Computed values

Calculations on the LaNiC2(100) surface in #38 (no spin) with DFT (r2SCAN) yield a surface formation energy of 1.6 J/m^2.
With r2SCAN+rVV10, we obtain for BaSeS in P-1 a computed band gap of 1.1 eV.
With hybrid DFT (HSE06), we obtain for PrP5 in #11 (remark: 4f levels left out) a computed band gap of 0.5 eV.
Calculations on CsCdPO4 in #173 (ion: Mn2+) with r2SCAN+U, scaled to measurement yield an Eem(Mn²⁺) from r²SCAN+U of 2.56 eV.
With VASP (PBEsol), we obtain for ZnO, doped with 10^15 cm⁻³ Li, grown at 800 °C with anion share 1 and 10^−1 bar of hydrogen, annealed at 750 °C (remark: hydrogen from H2 or its compound with the anion, whichever gives it the lower chemical potential) an acceptor transition level relative to the VBM of 0.234 eV.
Calculations on YPtP in #187 with DFT (r2SCAN) yield a theoretical density of 9.16 g/cc, a cohesion energy of 5.91 eV per atom and a DOS(EF) of 0.356 per eV per atom.
Calculations on GaZrCl in #129 with r2SCAN+rVV10 yield a V/N of 19 Å³ per atom.
With DFT (r2SCAN), we obtain for Cs2PtH6 in #225 a magnetic moment of 0.0 μ_B/atom.